Computed values

| Compound | Case | Functional | Remark | Result |
|---|---|---|---|---|
| the gas-phase reaction AlMe(NMe2)2 → AlMe(NMe2) + NMe2 | - | PBE0-D3(BJ) | - | Al-N distance to the leaving ligand in the reactant 1.782 Å; total Wiberg-Mayer bond order to the leaving ligand 0.88; relaxed force constant of the bond that breaks 366 N/m; Bader charge on the leaving ligand in the reactant -0.81 e; electronic dissociation energy to unrelaxed fragments 377 kJ/mol |
| the gas-phase dissociative ionization e⁻ + benzotriazole → C6H4N3⁺ (SMILES c1ccc2c(c1)[N]N=N2) + H + 2 e⁻ | - | r2SCAN-D4//ωB97X-D3(BJ) | a ground state's spin is unsure | thermochemical threshold energy at 0 K 13.55 eV |
| bare Si(100), with buckled dimers (p(2×2)) | C atom (bonded to 2 H and O, and to Si of the surface) of intact adsorbed HCHO, coverage 0.85 per nm² | PBEsol ΔSCF on r2SCAN+rVV10 geometries | not checked against measurements | core-level C 1s binding-energy shift (relative to C bonded to 2 H and O in gaseous HCHO) -4.41 eV |
| amorphous InGaZnO4 (cooled at 270 K/ps) | In atom (neighbours O at 2.04, 2.08, 2.08 and 2.09 Å; nearest metal In at 3.12 Å; 2.55 Å from the defect) at interstitial H (charge +1; as a hydroxyl; nearest metals Zn at 2.4 Å, In at 2.6 Å, Ga at 2.6 Å, In at 2.8 Å and In at 2.9 Å) | HSE06 ΔSCF on r2SCAN geometries | not checked against measurements; a learned potential made the glass; without the cell's charged background, about 0.2 eV higher per unit of positive charge | core-level In 3d binding-energy shift (relative to its element's mean in the defect-free film) 0.54 eV |